Compound	Symmetry	Functional	Remark	Formation energy [eV per atom]
Ti$_{4}$NbN$_{4}$	No. 87	HSE	doubtful: it includes the strain energy of another functional's geometry	-1.6
Sn$_{6}$S$_{2}$SeTe$_{3}$	No. 12	DFT-LDA	doubtful: it includes the strain energy of another functional's geometry	-0.4
BaPdZnAl	No. 160	DFT-LDA	doubtful: it includes the strain energy of another functional's geometry	-0.5
TiAlN2	R-3m	HSE	doubtful: it includes the strain energy of another functional's geometry	-1.5